* diffusion of the pair of substitutional S and a vacancy on Si sites along the Σ3 (112)[1-10] symmetric tilt grain boundary in fluorite CoSi2: PBEsol (remark: not checked against measurements) segregation energy relative to the same defect in bulk CoSi₂ (negative = favourable) -0.93 eV